Calculated properties

scalar-relativistic MP2 run on isolated system of one neutral neon atom and one neutral yttrium atom, lowest state found, referenced to the free atoms (remark: not checked against measurements) finished: interaction energy (1.5 Å apart) = 9.351 eV, interaction energy (1.6 Å apart) = 6.216 eV, interaction energy (1.8 Å apart) = 2.844 eV, interaction energy (2 Å apart) = 1.453 eV, interaction energy (2.2 Å apart) = 0.821 eV, interaction energy (2.4 Å apart) = 0.505 eV
scalar-relativistic PBE0 run on isolated system of one neutral beryllium atom and one neutral scandium atom, lowest state found, referenced to the free atoms (remark: not checked against measurements) finished: interaction energy (0.3 Å apart) = 864.5 eV, interaction energy (0.35 Å apart) = 597.6 eV, interaction energy (0.4 Å apart) = 427.7 eV, interaction energy (0.45 Å apart) = 316.8 eV, interaction energy (0.5 Å apart) = 242.2 eV, interaction energy (0.6 Å apart) = 150.7 eV
scalar-relativistic Hartree-Fock run on an isolated pair of neutral Be and F atoms, lowest electronic state found, relative to the separate atoms (remark: not checked against measurements) finished: interaction energy (0.05 Å apart) = 7545.9 eV, interaction energy (0.07 Å apart) = 4849.3 eV, interaction energy (0.1 Å apart) = 2930.5 eV, interaction energy (0.125 Å apart) = 2078.9 eV, interaction energy (0.15 Å apart) = 1534.2 eV, interaction energy (0.2 Å apart) = 901.0 eV
scalar-relativistic PBE0 run on an isolated pair of neutral S and Ca atoms, lowest electronic state found, relative to the separate atoms (remark: not checked against measurements) finished: interaction energy (1 Å apart) = 80.62 eV, interaction energy (1.1 Å apart) = 51.60 eV, interaction energy (1.2 Å apart) = 33.72 eV, interaction energy (1.3 Å apart) = 22.78 eV, interaction energy (1.4 Å apart) = 15.10 eV, interaction energy (1.5 Å apart) = 9.701 eV
scalar-relativistic PBE0 run on isolated system of one neutral lanthanum atom and one neutral mercury atom, lowest state found, referenced to the free atoms (remark: not checked against measurements) finished: interaction energy (1.5 Å apart) = 44.49 eV, interaction energy (1.6 Å apart) = 30.65 eV, interaction energy (1.8 Å apart) = 14.69 eV, interaction energy (2 Å apart) = 6.990 eV, interaction energy (2.2 Å apart) = 3.134 eV, interaction energy (2.4 Å apart) = 1.188 eV
scalar-relativistic ωB97M-V run on homonuclear pair of neutral ruthenium atoms in isolation, lowest state found, referenced to the free atoms (remark: not checked against measurements) finished: interaction energy (0.3 Å apart) = 11342.0 eV, interaction energy (0.35 Å apart) = 7794.9 eV, interaction energy (0.4 Å apart) = 5390.5 eV, interaction energy (0.45 Å apart) = 3806.1 eV, interaction energy (0.5 Å apart) = 2780.2 eV, interaction energy (0.6 Å apart) = 1583.0 eV
scalar-relativistic MP2 run on isolated system of one neutral argon atom and one neutral antimony atom, lowest state found, referenced to the free atoms (remark: not checked against measurements) finished: interaction energy (1.5 Å apart) = 25.63 eV, interaction energy (1.6 Å apart) = 17.82 eV, interaction energy (1.8 Å apart) = 8.952 eV, interaction energy (2 Å apart) = 4.902 eV, interaction energy (2.2 Å apart) = 3.061 eV, interaction energy (2.4 Å apart) = 2.100 eV
scalar-relativistic MP2 run on isolated system of one neutral lithium atom and one neutral hafnium atom, lowest state found, referenced to the free atoms (remark: not checked against measurements; lacks spin-orbit coupling, which matters here; less sure, as one determinant describes the pair poorly) finished: interaction energy (2.4 Å apart) = -0.193 eV